| formula | symmetry | case | functional | remark | result |
|---|---|---|---|---|---|
| hydrogen-terminated silicon (100) (2×1, one hydrogen per dimer atom) compared to amorphous SiO$_{2}$ with 4.1 OH groups per square nanometer | - | initial uptake of PCl3 with no inhibitor, precursor pressure at the surface 10 Pa | transition-state theory on HSE06-D3(BJ)//r2SCAN+rVV10 (no better than guessing on published processes) | r2SCAN+rVV10 missed its lab check on sticking probabilities; first steps on ideal surfaces, not a film's selectivity; one patch of a glass that a learned potential made; the limits are for a further step that takes 1 s or no time; the slab has a lower form; this approach missed its lab check on selectivity | lower limit of the log10 uptake rate ratio (H-terminated Si/SiO$_{2}$) at 400 °C -1.4; lower limit of the log10 uptake rate ratio (H-terminated Si/SiO$_{2}$) at 500 °C -1.3; lower limit of the log10 uptake rate ratio (H-terminated Si/SiO$_{2}$) at 600 °C -1.8; upper limit on the base-10 logarithm of the ratio of precursor uptake rates on hydrogen-passivated silicon versus SiO$_{2}$ at 400 °C 0.4; upper limit on the base-10 logarithm of the ratio of precursor uptake rates on hydrogen-passivated silicon versus SiO$_{2}$ at 500 °C 0.4; upper limit on the base-10 logarithm of the ratio of precursor uptake rates on hydrogen-passivated silicon versus SiO$_{2}$ at 600 °C 0.4 |
| Si(111) with a monolayer of hydrogen (one H bound to each top Si) | - | reaction Si-H* + AlMe3 → Si-AlMe2* + CH4 (ligand exchange on a hydrogen-ended surface), cell area 1.15 nm² | HSE06-D3(BJ)//r2SCAN+rVV10 | not checked against measurements | adsorption energy prior to reaction (negative values indicate binding) -0.56 eV; reaction energy from separated reactants to separated products -0.86 eV; relative energy of the adsorbed product state before desorption (separated reactants = 0) -1.05 eV; energy of desorption of the volatile reaction product 0.19 eV |
| gas-phase reaction HfCl3(OtBu) → HfCl3(OH) + Me2C=CH2 | - | - | PBE0-D3(BJ) | - | imaginary frequency of the transition state (absolute value) 759 1/cm; d$_{TS}$(C-H), breaking bond 1.175 angstrom; d$_{TS}$(O-C), breaking bond 2.440 angstrom; r‡(O···H), forming 1.638 angstrom |
| CH$_{2}$OH* → CH$_{2}$* + OH* on Si-terminated PtSi(011) (b < a < c) | - | - | r2SCAN+rVV10//rev-vdW-DF2 | not checked against measurements | reaction energy with each species adsorbed separately -1.25 eV |
| aqueous cleavage of the Si-O bond of Si(CH2NH2)(OH)2-OSiH3 (a cluster model of a low-k film or a silane's monolayer) by water | - | neat H₂O, associative path, 3 added explicit H₂O | PBE0-D3(BJ)/SMD//B3LYP-D4 | this method missed its lab check; the change with temperature is unreliable | base-10 logarithm of the per-bond Eyring rate (s⁻¹) in neat water at 80 °C 4.7; base-10 logarithm of the per-bond Eyring rate (s⁻¹) in neat water at 160 °C 6.1 |
| the gas-phase reaction WF6 + Si(OCH3)(OSiH3)3 → W(CH3O)F5 + SiF(OSiH3)3 | - | second reactant: a molecular model of a methoxy group; surface modeled: silica | transition-state theory with Eckart tunneling on r2SCAN-D4//ωB97X-D3(BJ) | not checked against measurements; part of the path wasn't followed, so the barrier may be higher | log₁₀ of the second-order rate constant (cm³ molecule⁻¹ s⁻¹) in the infinite-pressure limit at 100 °C -24.3; log₁₀ of the second-order rate constant (cm³ molecule⁻¹ s⁻¹) in the infinite-pressure limit at 200 °C -22.7; log₁₀ of the second-order rate constant (cm³ molecule⁻¹ s⁻¹) in the infinite-pressure limit at 300 °C -21.6; log₁₀ of the second-order rate constant (cm³ molecule⁻¹ s⁻¹) in the infinite-pressure limit at 400 °C -20.9 |
| gaseous SiOF2⁻ | - | doublet, anion of: difluorooxosilicon | ωB97X-D3(BJ) | - | harmonic vibrational wavenumber (mode 1 of 6, in increasing order) 303 1/cm; harmonic vibrational wavenumber (mode 2 of 6, in increasing order) 306 1/cm; harmonic vibrational wavenumber (mode 3 of 6, in increasing order) 409 1/cm; harmonic vibrational wavenumber (mode 4 of 6, in increasing order) 716 1/cm; harmonic vibrational wavenumber (mode 5 of 6, in increasing order) 758 1/cm; harmonic vibrational wavenumber (mode 6 of 6, in increasing order) 1138 1/cm |
| gaseous ethylenediamine | - | C atom (bonded to 2 H, N and C; one of 2 alike), isolated molecule | r2SCAN ΔSCF on r2SCAN+rVV10 geometries | - | C 1s binding energy (referenced to the vacuum level, calibrated to one measured line) 291.30 eV; C 1s chemical shift referenced to the carbon atom bonded to 4 H in the free CH$_{4}$ molecule 0.46 eV; C 1s binding-energy shift excluding final-state relaxation, relative to C coordinated to 4 H in gaseous CH$_{4}$ 1.04 eV; screening contribution to the C 1s binding energy shift with respect to C bound to 4 H atoms in gaseous CH$_{4}$ -0.58 eV |
| otherwise H-covered Ge(110) | - | reaction GeH3* → GeH* + H2(g) (elimination from an adsorbed fragment; the group's H leaves with one of its own H atoms) at two bonded surface atoms (Ge-GeH3 and Ge-H), 1.36 nm² cell | ωB97M-V//r2SCAN+rVV10 | not checked against measurements; a higher saddle may lie on the way; a lower path may exist; the saddle covers only part of the step; the surface rearranged as it relaxed | energy barrier 1.88 eV; E$_{b}$,rev referenced to the adsorbed products 0.45 eV |
| Ir | Fm-3m | free-standing 0.67 nm thick (111) film, 3 atomic layers, with 7.8 H atoms/nm² adsorbed in an ordered layer on the top face, 300 K, current along [10-1] | DFT (r2SCAN) | not checked against measurements | Sharvin conductance per unit width with E$_{F}$ shifted by -0.2 eV 14.0 G₀/nm; Sharvin conductance per unit width with E$_{F}$ shifted by -0.1 eV 13.4 G₀/nm; Sharvin conductance per unit width with E$_{F}$ shifted by +0.1 eV 12.9 G₀/nm; Sharvin conductance per unit width with E$_{F}$ shifted by +0.2 eV 13.7 G₀/nm |
| gas-phase dissociation W(vinyl)Cl5⁺ (rearranged) → W(vinyl)Cl4 + Cl⁺ | - | - | ωB97M-V//ωB97X-D3(BJ) | not checked against measurements | dissociation energy at 0 K 7.44 eV |
| the aqueous cleavage of the Si-Si bond of Si(OH)3-SiH3 (a cluster model of silicon) by water | - | 2 further explicit waters, in pure water, associative path | ωB97M-V/C-PCM//B3LYP-D4 | this method missed its lab check; the change with temperature is unreliable | base-10 logarithm of the per-bond Eyring rate (s⁻¹) in neat water at 80 °C -3.9; base-10 logarithm of the per-bond Eyring rate (s⁻¹) in neat water at 160 °C -2.7 |